DFT results

1. Cs₂NH₅ (Cm): PET-MAD-S 1.6+D3(BJ) (machine-learned potential) V/N 20 Å^3/atom